Simulation summary

- HfNb3S8, sheet: PBE (remark: doubtful) density of states within about 0.4 eV of the Fermi level 0.621 states/eV per atom
- TaNbCo4 (F-43m), Zn substituting for Co, 1 in 16: TPSS density of states within about 0.4 eV of the Fermi level 1.434 states/eV per atom, spin polarisation near the Fermi level -1.05 %, net spin moment of the cell 0.441 μB, largest spin moment on one atom 0.052 μB